Q: What does harmonic transition-state theory on rev-vdW-DF2 give for the reaction Mo((CH3)3CN)2(N(CH3)2)2* → Mo((CH3)3CN)2(CH3NCH2)(N(CH3)2)* + H* on Mo(110) precovered with 4.6 H per nm² (1.75 nm² cell) (remark: this method missed its lab check on clean surfaces' barriers; may be too fast, as any rise to the separated fragments isn't counted)?
A: The log10 of the forward rate constant in s⁻¹ (200 °C) is 10.4, the log10 of the forward rate constant in s⁻¹ (300 °C) is 10.9, the log10 of the forward rate constant in s⁻¹ (400 °C) is 11.2 and the log10 of the reaction probability per collision from the gas (300 °C, if the layer doesn't block it) is 0.0.

Q: What does r²SCAN give for Ag hopping between interstitial positions in Zr [#194] (remark: this method missed its lab check)?
A: The energy of the highest saddle above the substitutional guest is 2.45 eV.

Q: What does r²SCAN give for F_O in amorphous In-Ga-Zn-O (In:Ga:Zn = 1:4:1) (charge +1, as a fluoride ion, with F bonded to Ga at 1.88 Å, Zn at 2.02 Å) (remark: a learned potential made the glass)?
A: The highest harmonic wavenumber of the defect's atoms, with the host held is 436 cm-1 and the Bader charge of that F is -0.78 e.

Q: What does r²SCAN give for AgZr₂ [#139] (r2SCAN structure)?
A: The mean Fermi velocity is 5.16 ×10⁵ m/s.